DFT results

Compound & Space group & Case & Functional & Result \\
\hline
MgCa$_{4}$Sr & - & (110) surface slab, about 8 Å thick (on the ordered crystal's own axes), with Cd for the outermost Ca & AM05 & DOS near E$_{F}$ (about ±0.2 eV) 0.888 states/eV per atom \\
NiRh$_{2}$ & No. 59 & - & HSE06 & DOS near E$_{F}$ (about ±0.2 eV) 0.661 states/eV per atom; spin polarization P close to the Fermi level -23.69 %; maximum spin magnetic moment on a single atom 1.159 μB \\
WPtNi & I4mm & - & HSE06 & DOS near E$_{F}$ (about ±0.2 eV) 0.556 states/eV per atom; mean magnitude of the group velocity on the Fermi surface 6.549 10⁵ m/s \\
Hf$_{2}$MgC (11-20) surface & No. 160 & 8.1 Å film & PBEsol & DOS near E$_{F}$ (about ±0.2 eV) 0.766 states/eV per atom \\
ZrBe$_{2}$ & No. 191 & - & r²SCAN & DOS near E$_{F}$ (about ±0.2 eV) 0.570 states/eV per atom; mean magnitude of the group velocity on the Fermi surface 4.636 10⁵ m/s \\
NbTaN (010) surface & No. 11 & 9.3 Å film & HSE12 & DOS near E$_{F}$ (about ±0.2 eV) 0.272 states/eV per atom \\
InNbTi$_{2}$ & No. 225 & - & r²SCAN & DOS near E$_{F}$ (about ±0.2 eV) 0.846 states/eV per atom; mean magnitude of the group velocity on the Fermi surface 3.755 10⁵ m/s \\
Cu$_{2}$Pt$_{3}$ (0001) surface & No. 166 & 10.8 Å film & r²SCAN & DOS near E$_{F}$ (about ±0.2 eV) 0.773 states/eV per atom \\
Y5N & R-3m & (11-20) surface, 5.2 Å film & WC & DOS near E$_{F}$ (about ±0.2 eV) 1.613 states/eV per atom \\
Al$_{5}$NiPt$_{2}$Ru$_{2}$ (110) surface & No. 123 & 8.6 Å film & optPBE-vdW & DOS near E$_{F}$ (about ±0.2 eV) 0.475 states/eV per atom \\
CuSr$_{2}$ (010) surface & No. 12 & 8.6 Å film & PBEsol & DOS near E$_{F}$ (about ±0.2 eV) 0.916 states/eV per atom \\
ZnV$_{4}$GeC$_{2}$ (11-20) surface & No. 187 & 4.4 Å film & HSE06 & DOS near E$_{F}$ (about ±0.2 eV) 0.348 states/eV per atom \\